Compound  Case  Functional  Remark  Bader charge of the reacting O atom at the transition state [e]  Bader charge of the reacting Ru atom at the transition state [e]  Bader charge of the reacting C atom at the transition state [e]
SiOCH, modeled as methylated amorphous SiO2 with 2.8 Si-CH3 and 1.4 OH per nm²  reaction Ru(tmm)(CO)3 → Ru(tmm)(CO)2* + CO (Ru(tmm)(CO)3 = tricarbonyl(trimethylenemethane)ruthenium) at a full inhibitor layer of (dimethylamino)trimethylsilane (bound by SiMe3(NMe2) + H* → SiC3H9* + C2H7N; 0.7 per nm²), supercell area of 1.45 nm²  r2SCAN+rVV10  one patch of a glass that a learned potential made; the slab may have a lower form  -1.67  0.86  1.16